crystal & space group & case & theory & remark & result \\
\hline
wurtzite AlN & P63mc & Ga on Al's site next to Ti on Al's site, charge 0, spin 1/2, about C1 symmetry, nucleus: Ga with 4 N at 1.93 to 1.96 Å, part of the defect, 3.19 Å from the atom with the most spin & r²SCAN on HSE06 geometries & - & Voronoi spin population of the atom 0.011 electrons \\
hafnia (HfO2) & Pca21 & Sr–Sr complex (SrHf–SrHf), charge -1, spin 1/2, about C1 symmetry, nucleus: Hf with 7 O at 2.02 to 2.29 Å, 3.99 Å from the atom with the most spin & DD-PBE0 on HSE06 geometries & the electron may be partly the host's own & Voronoi spin population of the atom 0.011 electrons \\
HfZrO4 & Pc & Al on Hf's site next to W on Hf's site, polar orthorhombic phase, Hf and Zr in alternate (001) planes, charge -2, spin 3/2, about C1 symmetry, nucleus: Zr with 7 O at 2.05 to 2.29 Å, 3.42 Å from the atom with the most spin & r²SCAN on HSE06 geometries & - & Voronoi spin population of the atom 0.017 electrons \\
HfSiO4 & I41/amd & vanadium (V, which isn't a vacancy) on Hf's site, charge 0, spin 1/2, about D2d symmetry, nucleus: Hf with 8 O at 2.11 to 2.27 Å, 3.58 Å from the atom with the most spin, mean of 4 alike & DFT-HSE06 & - & Voronoi spin population of the atom 0.000 electrons \\
rutile titania & P42/mnm & Ni substituting for Ti (NiTi), charge +2, spin 1, about Cs symmetry, nucleus: Ni with 6 O at 1.85 to 1.87 Å, part of the defect, 1.86 Å from the atom with the most spin & DD-PBE0 on HSE06 geometries & a lower, rearranged state exists; the ground state is unsure & Voronoi spin population of the atom 0.008 electrons \\
beta-silicon nitride & - & Ir interstitial defect (Ir_{i}), charge +1, spin 1, about S6 symmetry, nucleus: Si with 4 N at 1.71 to 1.76 Å, 2.81 Å from the atom with the most spin, mean of 6 alike & DD-PBE0 on HSE06 geometries & - & Voronoi spin population of the atom -0.003 electrons \\
bixbyite yttria & - & Cl substituting for O (ClO), charge -1, spin 1, about C1 symmetry, nucleus: Y with 6 O at 2.23 to 2.37 Å, 3.53 Å from the atom with the most spin, mean of 2 alike & r²SCAN on HSE06 geometries & - & Voronoi spin population of the atom 0.139 electrons \\
cassiterite (stannic oxide) & - & Cd substituting for Sn (CdSn), charge 0, spin 1, about D2h symmetry, nucleus: Sn with 6 O at 2.05 to 2.07 Å, 2.05 Å from the atom with the most spin, mean of 8 alike & DD-PBE0 on HSE06 geometries & - & Voronoi spin population of the atom -0.002 electrons \\
germanium-I & - & substitutional W (WGe), at the measured lattice, charge 0, spin 1, about Td symmetry, nucleus: Ge with 4 Ge at 2.45 Å, 4.03 Å from the atom with the most spin, mean of 12 alike & r²SCAN on HSE06 geometries & - & Voronoi spin population of the atom 0.019 electrons \\
diamond cubic silicon & Fd-3m & Ge–Au complex (GeSi–AuSi), charge 0, spin 3/2, about C3v symmetry, nucleus: Si with 4 Si at 2.36 Å, 5.94 Å from the atom with the most spin, mean of 6 alike & r²SCAN on HSE06 geometries & the ground state is unsure & Voronoi spin population of the atom 0.035 electrons \\
carbon (C) & Fd-3m & S–Mg complex (SC–MgC), charge -1, spin 1/2, about Cs symmetry, nucleus: S with 3 C at 1.71 to 1.84 Å and 1 Mg at 2.12 Å, part of the defect and with the most spin & DD-PBE0 on HSE06 geometries & this charge is never the stable one; probably depends on the cell's size & Voronoi spin population of the atom 0.232 electrons \\
hexagonal lanthana & P-3m1 & Cr substituting for La (CrLa), charge 0, spin 3/2, about Cs symmetry, nucleus: La with 7 O at 2.37 to 2.77 Å, 3.89 Å from the atom with the most spin, mean of 2 alike & PBEsol on HSE06 geometries & - & Voronoi spin population of the atom 0.010 electrons \\
alpha-aluminum oxide & R-3c & Ni interstitial defect (Ni_{i}), charge -1, spin 1/2, about C1 symmetry, nucleus: Ni with 3 O at 1.97 to 2.22 Å and 4 Al at 2.18 to 2.28 Å, part of the defect and with the most spin & DD-PBE0 on HSE06 geometries & this charge is never the stable one & Voronoi spin population of the atom 0.216 electrons \\
4H-silicon carbide & - & missing C atom neighboring vanadium substituting for Si, 4H polytype, charge +2, spin 1/2, on the hexagonal site of C and the quasi-cubic site of Si, about Cs symmetry, nucleus: Si with 4 C at 1.88 to 1.91 Å, 3.31 Å from the atom with the most spin & r²SCAN on HSE06 geometries & - & Voronoi spin population of the atom 0.010 electrons \\
zincblende gallium(III) phosphide & F-43m & Cr substituting for Ga (CrGa), charge -2, spin 5/2, about Td symmetry, nucleus: Ga with 4 P at 2.31 to 2.38 Å, 3.83 Å from the atom with the most spin, mean of 12 alike & DFT-HSE06 & - & Voronoi spin population of the atom 0.026 electrons; s-projected spin magnetization within the atom's PAW sphere 0.011 electrons; net p-electron spin within the atom's projector augmented-wave sphere 0.007 electrons; d-projected spin magnetization within the atom's PAW sphere 0.003 electrons \\
baddeleyite (zirconium dioxide) & - & Nb substituting for Zr (NbZr), charge 0, spin 1/2, about C1 symmetry, nucleus: Zr with 7 O at 2.04 to 2.28 Å, 3.32 Å from the atom with the most spin & PBEsol on HSE06 geometries & - & Voronoi spin population of the atom 0.001 electrons \\
h-boron nitride & P63/mmc & vacancy–Si complex (VB–SiB), at the measured lattice, charge -1, spin 1/2, about C1 symmetry, nucleus: Si with 4 N at 1.64 to 1.92 Å, part of the defect, 4.01 Å from the atom with the most spin & PBEsol on HSE06 geometries & - & Voronoi spin population of the atom 0.003 electrons \\
zircon (ZrSiO4) & - & H–H complex (H_{i}–H_{i}), charge -1, spin 1/2, about C1 symmetry, nucleus: Zr with 8 O at 2.19 to 2.33 Å and 1 H at 2.31 Å, with the most spin & r²SCAN on HSE06 geometries & this charge is never the stable one & Voronoi spin population of the atom 0.490 electrons \\
zincblende gallium(III) arsenide & F-43m & vacancy–Si complex (VGa–SiGa), charge 0, spin 1, about C1 symmetry, nucleus: Si with 4 As at 2.36 to 2.40 Å, part of the defect, 6.11 Å from the atom with the most spin & PBEsol on HSE06 geometries & the ground state is unsure & Voronoi spin population of the atom 0.011 electrons \\
zinc-blende InP & F-43m & O on P's site next to S on P's site, charge +1, spin 1/2, about Cs symmetry, nucleus: P with 4 In at 2.55 to 2.58 Å, 2.58 Å from the atom with the most spin, mean of 2 alike & DFT-HSE06 & this charge is never the stable one & Voronoi spin population of the atom 0.048 electrons; s-projected spin magnetization within the atom's PAW sphere 0.006 electrons; net p-electron spin within the atom's projector augmented-wave sphere 0.022 electrons; d-projected spin magnetization within the atom's PAW sphere 0.001 electrons \\
zincblende SiGe & F-43m & vanadium interstitial defect, an ordered alloy, charge +1, spin 2, about Td symmetry, nucleus: V with 4 Si at 2.51 Å and 6 Ge at 2.80 to 2.82 Å, part of the defect and with the most spin & DFT-HSE06 & the ground state is unsure; a mean over unlike nuclei or directions & Voronoi spin population of the atom 2.936 electrons; s-projected spin magnetization within the atom's PAW sphere 0.024 electrons; net p-electron spin within the atom's projector augmented-wave sphere 0.025 electrons; d-projected spin magnetization within the atom's PAW sphere 2.653 electrons \\
wurtzite gallium(III) nitride & - & Mo substituting for Ga (MoGa), charge +1, spin 1, about C3v symmetry, nucleus: Mo with 4 N at 1.97 to 2.02 Å, part of the defect and with the most spin & DD-PBE0 on HSE06 geometries & - & Voronoi spin population of the atom 1.544 electrons \\
quartz (silicon dioxide) & P3221 & Te substituting for O (TeO), charge +1, spin 1/2, about C1 symmetry, nucleus: Si with 3 O at 1.59 to 1.60 Å and 1 Te at 2.47 Å, 2.47 Å from the atom with the most spin, mean of 2 alike & DD-PBE0 on HSE06 geometries & - & Voronoi spin population of the atom 0.001 electrons \\